First-principles data

* Sr-doped polar orthorhombic Hf0.5Zr0.5O2 (Pca2₁) with Sr on 3.12% of cation sites and charge-compensating vacancies on 1.56% of O sites, (001) film, biaxial strain ε = -1%, one quasi-random cation arrangement in a Zr16Hf15SrO63 cell: r²SCAN+rVV10 mean atomic charge of O from Bader analysis -1.35 e